Simulation summary

[PBEsol on rescaled r²SCAN geometries] Ru [Fm-3m], cleavage on the (311) plane, cut between atomic planes 1.14 Å apart (remark: not checked against measurements; may be of another magnetic state): relaxed cleavage energy (sum over both faces, 1×1 cell) = 6.86 J/m², unrelaxed cleavage energy (total for both faces) = 7.24 J/m², critical stress σc for rigid cleavage, estimated at the r²SCAN peak-stress opening = 42.6 GPa
[HSE06 on r²SCAN geometries] BN [F-43m], cleavage on the (111) plane, cut between atomic planes 1.56 Å apart, with B outermost on one side and N on the other (remark: not checked against measurements; may depend on the slab's thickness; the slab has begun to turn into another phase): relaxed cleavage energy (sum over both faces, 1×1 cell) = 12.68 J/m²